Task: estimate the transition-state theory on rev-vdW-DF2//r2SCAN+rVV10 (no better than guessing on published processes) result for the initial uptake of SiH4 with no inhibitor on Ge(100)-(2×1):H with one H per dimer atom versus amorphous SiO$_{2}$ with 4.1 OH nm⁻² (precursor partial pressure 10 Pa) (remark: this method missed its lab check on sticking probabilities; first steps on ideal surfaces, not a film's selectivity; one patch of a glass that a learned potential made; the slab has a lower form; this approach missed its lab check on selectivity).
Answer: common logarithm of the H-terminated Ge to SiO$_{2}$ uptake-rate ratio at T = 400 °C -1.0, common logarithm of the H-terminated Ge to SiO$_{2}$ uptake-rate ratio at T = 500 °C -0.7 and common logarithm of the H-terminated Ge to SiO$_{2}$ uptake-rate ratio at T = 600 °C -0.4